Simulation summary

r²SCAN+rVV10 gives (2,4-dimethylpentadienyl)(ethylcyclopentadienyl)ruthenium adsorbed on a full inhibitor layer of butylphosphonic acid (bound by BuPO3H2 → PC4H10O3* + ½ H2; 5.6 per nm²) on bare TiN(100) surface (1.78 nm² supercell) (remark: its electronic state is in doubt) a shortest distance from the molecule's Ru to an inhibitor's H of 3.12 Å, a height of the precursor's Ru relative to the undisturbed layer's topmost non-H atom of 3.7 Å and a net QTAIM (Bader) charge of the adsorbed species of 0.01 e.
r²SCAN+rVV10 predicts that bis(ethylcyclopentadienyl)ruthenium adsorbed on a full inhibitor layer of acetic acid (bound by AcOH + OH* → C2H3O2* + H2O; 5.4 per nm²), less one molecule per cell, on amorphous Al2O3 with 7.2 OH/nm² (1.11 nm² supercell) (remark: one patch of a glass that a learned potential made; the reference layer relaxed to a lower form; the slab has a lower form) has a shortest distance from the molecule's Ru to an inhibitor's H of 2.86 Å, a height of the precursor's Ru relative to the undisturbed layer's topmost non-H atom of 0.7 Å and a net QTAIM (Bader) charge of the adsorbed species of 0.04 e.